DFT results

oxygen vacancy with 2 incorporated hydrogen atoms near the interface of amorphous HfO2 on amorphous InGaZn4O7, z = 6.7 Å into amorphous InGaZn4O7, with z = 0 at interface 1; TASK (remark: one site in one model; shallow levels aren't counted; the passivant doesn't stay bonded at the defect; includes a wider rearrangement of the stack); equilibrium trap charge state with EF at Ev of a-InGaZn4O7: 4 e; q at EF = E_CBM of amorphous InGaZn4O7: 2 e
interstitial O near the interface of amorphous Al2O3 on amorphous InGaZn4O7, 1.4 Å into the amorphous Al2O3 from interface 2, bonded to 2 Al + 1 In at charge +1, bonded to 2 Al + 1 In at charge -2; HSE06 (remark: one site in one model; shallow levels aren't counted; the defect moves or rebonds away from this site; its depth differs with its charge); equilibrium trap charge state with EF at Ev of a-InGaZn4O7: 1 e; q at EF = E_CBM of amorphous InGaZn4O7: -2 e